We ran GGA-PBEsol on a neutral Ti vacancy in TiMo5PtAl (Pmm2) (32-atom cell, from the pure elements) and found that its formation energy E_f is 3.50 eV.
When Os4Si3Ge (R3) is calculated with SevenNet-0 (machine-learned potential), the V/N is 14.0 Å^3/atom.
When a (110) slab of Sr2P2O7 (C2/m, monoclinic) (film 5.7 angstroms in thickness) is calculated with HSE, the mean nearest-neighbour (NN) spacing is 1.686 Å, the film thickness t from the outermost nuclear positions is 4.044 Å and the smallest interatomic separation is 1.511 Å.
We ran LC-ωPBE on wurtz-stannite Ag2CdGeS4 and found that its theoretical widest DOS gap near the Fermi level E_F is 6.691 eV and its theoretical E_LUMO − E_HOMO is 6.691 eV. As measured, Ag2CdGeS4 (orthorhombic, Pna2_1, Pna21) has a band gap of 2.32 eV.
We ran r2SCAN+SOC on a neutral W-site vacancy (site 3 of 3) in NbW3Mo2C3 (P3m1, trigonal) (36-atom host supercell, chemical potentials taken from the elemental phases) (remark: doubtful: it includes the strain energy of another functional's geometry) and found that its formation energy E_f is 2.13 eV.
We ran r²SCAN on the (001) surface of W2Pt4Ni3 (C2/m) (15.1 Å film) and found that its density of states within about 0.2 eV of the Fermi energy is 0.587 states/eV per atom.
When a neutral Au vacancy in SrAuSi (P3m1) (54-atom cell) is calculated with WC, the density of states within about 0.4 eV of the Fermi energy is 0.565 states/eV per atom.
We ran GGA-PBEsol on CaFeNiAs2 (I-4m2, tetragonal) (remark: not the ground state) and found that its density of states within about 0.2 eV of the Fermi energy is 0.560 states/eV per atom, its spin polarization near the Fermi level is 7.32 %, its isotropic shear modulus μ (Hill approximation) is 50.84 GPa, its VRH Young's modulus is 128.4 GPa, its elastic modulus C11 is 180.4 GPa and its elastic modulus C12 is 44.34 GPa.